Task: estimate the DFT-HSE06 result for HfSn₂PtS₈ (space group C2/m, monoclinic) (-3% biaxial strain in the (100) plane).
Answer: min. optical phonon freq. at Γ (imag. as negative) -38.11 cm-1

Q: What does PET-OMat-S+D3(BJ) (machine-learned potential) give for stannane (space group C2/c, monoclinic)?
A: The min. optical phonon freq. at Γ (imag. as negative) is 31.28 cm-1.

Task: estimate the PET-OMAD-S (machine-learned potential) result for ZrGe (space group Cmcm) (+1.5% biaxial strain in the (001) plane).
Answer: min. optical phonon freq. at Γ (imag. as negative) 96.35 cm-1

Q: What does DFT-PBEsol give for TaNbPt₄Al₆ (space group I4/mmm, tetragonal)?
A: The min. optical phonon freq. at Γ (imag. as negative) is 49.64 cm-1.

Q: What does WC give for Mg₆In₂N (space group Fm3̄m, cubic)?
A: The min. optical phonon freq. at Γ (imag. as negative) is 86.64 cm-1.

Q: What does DFT-r2SCAN give for RbF2 (space group I4/mmm) (+3% uniaxial strain along [100])?
A: The min. optical phonon freq. at Γ (imag. as negative) is 89.88 cm-1.

Task: estimate the DFT-r2SCAN result for ordered MgP₀.₅Sb₁.₅ (space group Cmc2₁, orthorhombic).
Answer: min. optical phonon freq. at Γ (imag. as negative) 25.20 cm-1

Q: What does DFT-HSE06 give for RbLi2Sb (space group Fm-3m)?
A: The min. optical phonon freq. at Γ (imag. as negative) is 91.63 cm-1.